Simulation summary

TiF$_{4}$ + TiCl$_{4}$ → TiClF$_{3}$ + TiCl$_{3}$F ligand-exchange transition state in the gas phase, step 1 of the 2-step path with 2S+1 = 1 | ωB97X-D3(BJ) | Ti-F distance (bond that the reaction forms): 2.82 Å | Ti-F Mayer bond order (bond that the reaction forms): 0.06